| crystal | symmetry | observed | theory | remark | formation energy [eV per atom] |
|---|---|---|---|---|---|
| barium zirconium titanium oxide Ba₂ZrTiO₆ | Pmm2 | - | PBE | - | -3.2 |
| Ca₂Mg₄PBi₃ | Cm | - | LDA | - | -0.7 |
| vanadium tungsten silicide VW₃Si₈ | Immm | - | r2SCAN | - | -0.3 |
| NiAs | Cmc21 | NiAs (hexagonal, P63/mmc): formation enthalpy = -72 kJ/mol (298 K) | SevenNet-l3i5 (machine-learned potential) | doubtful | -0.3 |
| Au-Al compound AuAl | Pm-3m | AuAl (phase not stated): formation enthalpy = -18.5 kcal/mol (298 K) | revPBE+D3(BJ) | - | -0.3 |
| lithium lead zirconium selenide Li₂PbZrSe₄ | Pmm2 | - | PBE | - | -1.1 |
| lanthanum cadmium tin oxide La₂CdSnO₆ | P4/mmm | - | MACE-MPA-0 (machine-learned potential) | - | -2.2 |
| Cu₃AsSe₃ | R3c | Cu3AsSe3 (phase not stated): formation enthalpy = -0.2243 eV/atom (298 K, EMF) | SevenNet-l3i5+D3(BJ) (machine-learned potential) | - | 0.0 |
| manganese nickel vanadium oxide MnNiV₂O₆ | P-1 | - | PBE+U | - | -2.1 |
| lead hafnium zirconium sulfide Pb₃HfZr₂S₉ | P3m1 | - | MACE-MPA-0 (machine-learned potential) | - | -1.0 |
| In4AlBN6 | P3m1 | - | PET-MAD-S 1.6 (machine-learned potential) | - | -0.2 |
| erbium iron silicide ErFe₉Si₄ | I4/mcm | - | PBE | - | -0.4 |
| strontium titanium tin oxide Sr₃Ti₂SnO₉ | P-3m1 | - | MACE-MPA-0 (machine-learned potential) | - | -3.0 |
| W-Al compound WAl₃ | I4/mmm | - | SevenNet-l3i5 (machine-learned potential) | - | -0.2 |
| Sn3Ge7 | R3m | - | PET-OMAD-S (machine-learned potential) | - | 0.0 |
| cobalt ruthenium platinum silicide Co₂RuPtSi₈ | Pmm2 | - | r2SCAN | - | -0.4 |
| tantalum platinum sulfide TaPtS₄ | P2/m | - | PET-OMat-S (machine-learned potential) | doubtful: it includes the strain energy of another functional's geometry | -0.6 |
| TiNbO4 | P-421m | - | MACE-MPA-0 (machine-learned potential) | - | -2.9 |
| ScGaSe₂Te | R3m | - | PBE+D3(BJ) | - | -0.9 |
| Ag-Pt-Cu compound AgPtCu | P3m1 | - | PBE | - | 0.0 |
| O3-NaVS₂ | - | - | revPBE | not the ground state | -1.1 |
| SbB₇P₈ | Imm2 | - | MACE-MPA-0 (machine-learned potential) | doubtful: it includes the strain energy of another functional's geometry | 0.4 |
| Mn-Au-Zn compound Mn₂AuZn | P4/mmm | - | PBE | doubtful: it includes the strain energy of another functional's geometry | 0.0 |
| cadmium beryllium sulfide CdBe₄S₅ | R3m | - | PW91 | - | -0.9 |